Computed values

* Σ3 (110) twist grain boundary in L12 Al3Sc: r²SCAN (remark: not checked against measurements) Griffith work of fracture to the crystal's plain, relaxed surfaces 2.08 J/m², energy per unit area to cleave the defect-free crystal along the boundary planes 3.17 J/m²